* Mg4Se2IBr3 (Cm, monoclinic): HSE06+D3(BJ) (remark: doubtful: it includes the strain energy of another functional's geometry) ΔE_mix vs. P-3m1 Mg2SeI2 and P-3m1 Mg2SeBr2 3.645 meV per atom